Computed values

## quartz (O2Si) (P3_221, No. 154), Na_i-B_Si complex, charge +1, C1 symmetry, atom: the defect's B, with 3 O as neighbours
r2SCAN meta-GGA results
Einstein frequency along the stiffest axis (all other atoms fixed): 1179 1/cm
single-atom vibrational frequency along the axis of intermediate stiffness with all other atoms frozen: 1051 1/cm
lowest principal Einstein frequency of the atom with the rest of the lattice held fixed: 568 1/cm

## isolated neutral Sn–W atom pair, lowest electronic state found, classical scattering by the repulsive part of the potential, by centre-of-mass energy
scalar-relativistic r2SCAN results
remark: not checked against measurements
MTCS at 100 eV: 5.59 Å²
MTCS at 300 eV: 3.60 Å²
MTCS at 1000 eV: 2.06 Å²
MTCS at 3000 eV: 1.17 Å²

## clean MgO(100) slab, O atom (bonded to C, and to Mg of the surface) of intact adsorbed HCOOH, coverage 0.71 per nm²
r2SCAN on r2SCAN+rVV10 geometries results
remark: at best metastable, as a reacted form is lower
Bader effective charge of oxygen in the ground state: -1.35 e
Bader charge of O with the core hole (hole charge included): -0.74 e
core-hole-induced increase in the adsorbate's Bader electron count (overestimates CT): 0.25

## aqueous cleavage of the Hf-O bond of Hf(OH)3-OZr(OH)3 (a cluster model of doped or mixed HfO2) by H3PO4, 3 further explicit waters, etchant at 1 mol/L, an alternative to the lowest path found, a path on which the metal first binds the new group
PBE0-D3(BJ)/SMD//B3LYP-D4 results
remark: this method missed its lab check; the metal has fewer neighbors than in many solids, so may react far more easily than its film; the metal may hold too few waters; ωB97M-V's barriers on metals are below measured ones; forms with a further bridge, which can be much lower, were left out
Δ‡G at 25 °C (greatest increase from the reactants or any preceding local minimum): 72.6 kJ/mol

## wurtzite Al0.67Sc0.33N(0001) film sandwiched between two Pt(111) electrodes under short-circuit boundary conditions, 8 cation planes thick, ordered alloy with zigzag chains of the rarer cation, fcc Pt strained to fit the film, abrupt single-domain model, with Al in place of all the outermost cations at its top interface, polarized away from the top interface
PBEsol on r2SCAN+rVV10 geometries results
remark: the same calculation in HSE06 missed its lab check
electron barrier Φe at the interface with negative bound polarization charge: 1.63 eV
electron Schottky barrier height with polarization pointing toward the interface: 1.84 eV
EF − EV at the interface that the polarisation points away from: 1.19 eV
hole Schottky barrier height with polarization pointing toward the interface: 0.98 eV

## Si(100)-(2×1), with one Cl on each dimer atom, etch step Cl2(g) → Cl (held as an anion, near the surface but with no covalent bond to it) + Cl (on the site's own Si and its neighbour Ge), with the surface's Si-Ge (the named bond) parted (the first reaction of Cl2 near the Si-Ge dimer bond of (*Ge)2(*GeCl)SiCl; Ge in place of three of the site's Si neighbours), 1.18 nm² cell
HSE06-D3(BJ)//r2SCAN+rVV10 results
remark: not checked against measurements
adsorption energy before reaction (negative if bound): -0.21 eV
reaction energy ΔEr from the isolated reactants to the product: 0.07 eV

## native copper oxide modeled as Cu2O(100) with 5.6 bridging OH nm⁻², reaction O-H* + Ru(EtCp)(dmpd) → O-Ru(EtCp)* + Hdmpd (Ru(EtCp)(dmpd) = (2,4-dimethylpentadienyl)(ethylcyclopentadienyl)ruthenium), 1.43 nm² cell, gas at 10 Pa
transition-state theory on rev-vdW-DF2//r2SCAN+rVV10 results
remark: this method missed its lab check on sticking probabilities; crowded by its periodic images; the saddle may be that of another motion
Arrhenius activation energy of the reaction from the adsorbed state at 250 °C: 1.21 eV
log10 of the forward rate constant from the adsorbed state (s⁻¹) at 250 °C: 0.5

## HfO2:Sr (Pca2₁, Sr on 6.25% of cation sites, 3.12% of O sites vacant for charge balance), dopants filling adjacent (010) cation planes in turn, stress-free, Hf30Sr2O62 cell
r2SCAN meta-GGA results
remark: not checked against measurements
bulk modulus (Voigt–Reuss–Hill average): 185 GPa
Hill shear modulus, GH: 98 GPa

## gas-phase reaction Sc(N(CH3)2)3 → Sc(N(CH3)2)2 + N(CH3)2
r2SCAN-D4//PBE0-D3(BJ) results
remark: not checked against measurements
heat of reaction, ΔH, at 298 K: 339.1 kJ/mol

## tetragonal Hf0.5Zr0.5O2 (P42/nmc) whose O sites are 4.69% vacant, uncompensated, stress-free, one quasi-random Hf16Zr16O61 cell
HSE06 hybrid DFT results
remark: not checked against measurements
shortest pseudocubic lattice parameter: 5.057 Å
second-longest pseudocubic lattice parameter: 5.059 Å
longest cell edge in the pseudocubic setting: 5.177 Å

## Ir (Fm-3m), free-standing 0.19 nm thick (100) film, 1 atomic layer
RPBE on rescaled r2SCAN geometries results
remark: this method missed its lab check on elements' work functions; the relaxation wasn't fully converged
workfunction ϕ: 5.64 eV

## the reaction Mo(C6H6)(CO)3* → Mo(C6H6)(CO)2* + CO* on Mo(110)
optB88-vdW//rev-vdW-DF2 results
remark: this method puts whole depositions too far uphill
ΔrE for separately adsorbed species: -0.26 eV